| formula | system | method | remark | result |
|---|---|---|---|---|
| Mo(NH$_2$)(HF)* dissociation to Mo(NH$_2$)* + HF* on β-Mo$_2$N(001) (Mo/N termination) | - | r2SCAN+rVV10//rev-vdW-DF2 | the same calculation in rev-vdW-DF2 missed its lab check; only an estimate, as no saddle converged | activation energy from the adsorbed reactant 0.33 eV |
| substitutional Sn on Co sites at the Σ11 (113)[1$\bar{1}$0] symmetric tilt grain boundary of fluorite-type CoSi$_2$ | one solute atom per 0.94 nm² | RPBE | not checked against measurements | min E$_{seg}$ vs. substitutional solute in bulk CoSi$_2$ (E$_{seg}$ < 0: segregation favored) -0.95 eV |
| amorphous In-Ga-Zn oxide (In:Ga:Zn = 1:3:6) | Zn atom (bonded to 4 O; 2.97 Å from the defect) at interstitial H (charge -1; as H on metal; nearest metals Zn at 1.6 Å, Zn at 1.7 Å, Zn at 2.7 Å, Zn at 3.0 Å and Zn at 3.0 Å) | LAK on r2SCAN geometries | such values missed their lab check; a learned potential made the glass; usually not the lowest form at this charge | ⁶⁷Zn NMR quadrupolar coupling parameter C_Q 33.9 MHz |
| a-InGaZnO$_4$ (cooling rate 270 K/ps) | O atom (bonded to 1 In, 1 Ga and 2 Zn; 3.83 Å from the defect) at an O vacancy (charge +2; the missing O was bonded to 1 In and 2 Zn; nearest metals Zn at 1.9 Å, Zn at 2.3 Å, In at 2.4 Å, Zn at 3.3 Å and In at 3.3 Å) | r²SCAN | such values missed their lab check; a learned potential made the glass; the sign means little, as η is near 1 | C_Q(¹⁷O) 2.24 MHz; EFG asymmetry parameter η 0.95 |
| O-covered Mo(110) (0.50 ML, threefold sites, 2×1) | O atom (bonded to C, and to Mo of the surface) of intact adsorbed tricarbonyl(1,3-cyclohexadiene)ruthenium, coverage 0.89 per nm² | r2SCAN on r2SCAN+rVV10 geometries | at best metastable, as a reacted form is lower | atoms-in-molecules (AIM) charge on O in the ground state -1.15 e; final-state partial charge on O from Bader analysis, including the charge of the core hole -0.77 e; number of electrons gained by the adsorbate on core-hole formation from Bader analysis, which overestimates the charge transfer 0.86 |
| a-Ga-Zn-O (cation ratio Ga:Zn = 1:2) | O atom (bonded to 1 Ga and 3 Zn; 3.92 Å from the defect) at interstitial H (charge -1; as H on metal; nearest metals Zn at 1.7 Å, Zn at 1.7 Å, Zn at 2.8 Å, Ga at 2.8 Å and Zn at 3.1 Å) | LAK on r2SCAN geometries | such values missed their lab check; a learned potential made the glass; usually not the lowest form at this charge; the sign means little, as η is near 1 | C_Q(¹⁷O) -2.22 MHz |
| a-In-Ga-O (cation ratio In:Ga = 1:5) | Ga atom (neighbours O at 1.89, 1.91, 1.93, 1.93 and 2.01 Å; nearest metal Ga at 2.87 Å; 3.29 Å from the defect) at an O vacancy holding one H (charge 0; as H on metal; the missing O was bonded to 3 Ga; nearest metals Ga at 1.8 Å, Ga at 1.9 Å, Ga at 2.2 Å, Ga at 3.3 Å and In at 3.9 Å) | HSE06 on r2SCAN geometries | not checked against measurements; a learned potential made the glass; the structure isn't a minimum in HSE06; this method's Ga and In couplings were 30 to 70% too small in two measured radicals; the isotropic part lacks core polarization; this form is never the stable one in HSE06 | isotropic hyperfine parameter for ⁶⁹Ga 117 MHz; gallium-69 principal hyperfine value of least magnitude 112 MHz; principal ⁶⁹Ga HFCC (middle in magnitude) 113 MHz; largest-magnitude principal value of the ⁶⁹Ga hyperfine tensor 125 MHz |
| H_i in a-In-Ga-Zn-O (In:Ga:Zn = 3:1:1) | 168-atom sample no. 7, Fermi level at the conduction band minimum, against ½H2 | HSE06 | a learned potential made the glass; not checked against measurements | lowest defect formation energy over all sites, charge state +1 -1.46 eV; defect formation energy at the lowest-energy site (q = -1, only the hydride counted for q = -1) 0.88 eV; minimum formation energy across sites in the -1 charge state (O–H configuration with two electrons trapped nearby) 0.15 eV |